DFT results

RhIrAl2 [P4/mmm, tetragonal] was studied in PBE, where its lowest zone-center optical phonon frequency (negative if imaginary) equals 116.9 cm⁻¹.